First-principles data

Calculations on interstitial Ga near the interface of amorphous HfO2 on amorphous InGaZn4O7 (1.0 Å into the amorphous InGaZn4O7 from interface 2, bonded to 5 O at charge +3) with HISS (remark: one site in one model; shallow levels aren't counted; includes a wider rearrangement of the stack; the defect moves or rebonds away from this site) yield a q for E_VBM ≤ E_F ≤ E_CBM in a-InGaZn₄O₇ of 3 e.
With TASK, we obtain for Al-on-Zn substitutional defect near the amorphous Al₂O₃/amorphous InGaZn₄O₇ heterointerface (interface 2, depth 6.9 Å into a-InGaZn₄O₇, 4 oxygen neighbors) (remark: one site in one model; shallow levels aren't counted) a q for E_VBM ≤ E_F ≤ E_CBM in a-InGaZn₄O₇ of 1 e.